First-principles data

At the r²SCAN+rVV10 level, Ag8RuSb7S8 (space group P1) (remark: the magnetic order is undecided) shows a net spin moment of 0.0 μ_B/atom.

At the r2SCAN level, a (1 1 0)-oriented surface of Pd3 Sc5 (space group P4/mmm, No. 123) shows an E_vac − E_F of 3.5 eV.

According to HSE06, Au1 S2 Sc1 (space group R-3m, No. 166) has a computed bandgap energy of 2.2 eV.

At the r²SCAN+rVV10 level, the (100) surface of Ag8Cd3Ge4TaTe12Se4 (space group Cm) shows a surface energy γ of 0.3 J m⁻².

According to r²SCAN+rVV10, TaPt4 (space group I4/m) has an elongation of the equilibrium crystal shape of 1.01, an ECS flatness of 1, a percentage of total facet area from the dominant form in the equilibrium morphology of 59 %, an area-averaged γ of the equilibrium crystal shape (ECS) of 2.37 J m⁻², a 5 nm particle formation energy of -0.307 eV atom⁻¹ and a particle sphericity from the Wulff construction of 0.94.

At the r2SCAN level, Ba1 Gd2 Te4 (space group Pnma, No. 62) shows a calculated density of 6.23 g/cc, a decomposition energy ΔE_d (compound minus competing phases) of -32 meV/atom and a cohesive energy of 4.56 eV atom⁻¹.

According to r2SCAN, Ti3MoRh (space group Cmcm) has an elongation of the equilibrium crystal shape of 1, an ECS flatness of 1.19, a percentage of total facet area from the dominant form in the equilibrium morphology of 23 %, an area-averaged γ of the equilibrium crystal shape (ECS) of 2.25 J m⁻², a 5 nm particle formation energy of -0.168 eV atom⁻¹ and a particle sphericity from the Wulff construction of 0.94.

At the r2SCAN level, a (2 0 1)-oriented surface of La1 Pd1 Sb2 (space group P4/nmm, No. 129) (remark: perhaps lowered by a distortion) shows a surface energy γ of 0.8 J m⁻².

According to HSE06, Ba1 Cr2 O4 (space group Pmmn, No. 59) has a computed direct gap E_g^dir of 4.11 eV, a calculated density of 5.42 g/cc and a decomposition energy ΔE_d (compound minus competing phases) of -82 meV/atom. Experiment gives Ba1 Cr2 O4 (orthorhombic) a density of 4.9 g/cm³.

At the HSE06 level, Ca3 O7 Zr2 (space group Cmcm, No. 63) shows a computed direct gap E_g^dir of 5.04 eV and a computed band gap in the presence of spin-orbit coupling of 5.04 eV.

According to r2SCAN, Ge2 Na4 O12 Si3 (space group R-3c, No. 167) has a hole polaron level above the VBM of 1.95 eV and a hole self-trapping energy of 0.59 eV.

At the r2SCAN level, Al5 Ir1 Sc1 (space group P4/mmm, No. 123) shows a calculated density of 5.19 g/cc, a decomposition energy ΔE_d (compound minus competing phases) of 7 meV/atom, a cohesive energy of 4.85 eV atom⁻¹ and a DOS at the Fermi level of 0.27 per eV per atom.